Calculated properties

fluorinated β-phase Ga2O3(010) with 11.6 F per square nanometre, top Ga atom (originally bonded to 3 F and 2 O) carrying 1 acac (the surface has 1 F fewer), simulation cell with a 1.37 nm² cross-section parallel to the surface by r2SCAN+rVV10 (remark: the surface is metastable, as it has a lower form) → Bader charge on Ga 2.09 e, net Bader charge of all ligands -0.53 e, outward displacement of the Ga atom 0.15 Å, shortest Ga–surface bond length 1.89 Å, number of surface bonds retained by the Ga atom 4
α-Si3N4 [P31c], Ga on Si's site, on the 6c site with 4 N neighbours at a mean 1.73 Å by r2SCAN (remark: this charge state isn't settled) → Bader charge of the Ga atom in charge state -3 1.77 e
fivefold-coordinated site on GaF3(01-12), top Ga atom (originally bonded to 5 F) carrying 3 I (the surface has 3 F fewer), simulation cell with a 2.01 nm² cross-section parallel to the surface by r2SCAN+rVV10 (remark: a state may be metastable) → Bader charge on Ga 1.27 e, net Bader charge of all ligands -0.77 e, outward displacement of the Ga atom 3.21 Å, shortest Ga–surface bond length 1.88 Å, number of surface bonds retained by the Ga atom 1
Pb2ZrTiO6 [R3m], Ga on Pb's site, on the 3a site with 9 O neighbours at a mean 2.77 Å by r2SCAN → Bader charge of the Ga atom in charge state +1 1.88 e, Bader charge of the Ga atom in charge state -1 0.74 e
zinc-blende boron phosphide [F-43m], Ga_B by r2SCAN → Bader charge of the Ga atom in charge state 0 0.80 e
silicon carbodiimide nitride [Aea2], Ga_Si by r2SCAN → Bader charge of the Ga atom in charge state -1 1.81 e
HZO [P2_1], Ga_Zr, ordered alloy by r2SCAN (remark: this charge state isn't settled) → Bader charge of the Ga atom in charge state -3 0.87 e
wurtzite CdSe [P63mc], Ga on Cd's site by r2SCAN+rVV10 → Bader charge of the Ga atom in charge state +1 1.13 e
tetragonal perovskite BTO, Ga_Ti by r2SCAN (remark: the perfect host is probably unstable at 0 K) → Bader charge of the Ga atom in charge state +1 2.02 e, Bader charge of the Ga atom in charge state -1 1.98 e